Computed values

rev-vdW-DF2 predicts that Sn₂WMoS₈ (Pmm2) (-4.5% biaxial strain in the (100) plane) (remark: doubtful: it includes the strain energy of another functional's geometry) has a strain energy of 18.80 meV per atom.
r2SCAN gives ZrSiC₂ (Pm) (remark: doubtful: it includes the strain energy of another functional's geometry) an enthalpy of formation of -0.35 eV per atom.